Interstitial O (1.4 Å outside the electrode's outer plane that the polarization points towards; nearest its centre are O at 0.0 Å, Ti at 2.2 Å and Ti at 2.2 Å) in a stack of orthorhombic Hf0.5Zr0.5O2 thin film between (111)-oriented TiN electrodes was studied in PBEsol on r²SCAN geometries (remark: atoms' shifts narrowly missed their lab check; one small model of the interface; the stack's own moments are left out), where its change in Ti 2p binding energy on introducing the defect (initial-state model, 2-atom average at 2.2 Å from the defect centre) equals 0.25 eV, its initial-state shift in the 3d binding energy of one zirconium atom caused by the defect centered 2.2 Å away equals 0.11 eV, its initial-state shift in the 2p binding energy of one titanium atom caused by the defect centered 2.3 Å away equals 0.26 eV, its initial-state shift in the 3d binding energy of one zirconium atom caused by the defect centered 2.3 Å away equals 0.27 eV, its mean initial-state O 1s core-level shift (CLS) in binding energy due to the defect for 2 atoms at 3.0 Å from its centre (lower in value of 2 inequivalent sets there) equals -0.08 eV and its defect-induced ΔE_B(O 1s) (initial state, one atom 3.0 Å from the defect center, higher of 2 distinct values there) equals -0.03 eV.

Within PBEsol on r²SCAN geometries, C on O's site (0.4 Å outside the electrode's outer plane; nearest its centre are C at 0.0 Å, Ti at 2.1 Å and Al at 2.1 Å) in a stack of amorphous HfO2 between Ti3AlC(001) electrodes (remark: atoms' shifts narrowly missed their lab check; one small model of the interface; includes a wider rearrangement of the stack; atoms move off their sites; the stack's own moments are left out) is found to have a change in Ti 2p binding energy on introducing the defect (initial-state model, 2-atom average at 3.8 Å from the defect centre) of 0.03 eV, an initial-state Ti 2p core-electron binding energy shift (ΔCEBE) induced by the defect on one atom lying 3.9 Å from its centre, the lower in value of 2 classes at that radius of -0.07 eV and a defect-induced ΔE_B(Ti 2p) (initial state, one atom 3.9 Å from the defect center, higher of 2 distinct values there) of 0.00 eV.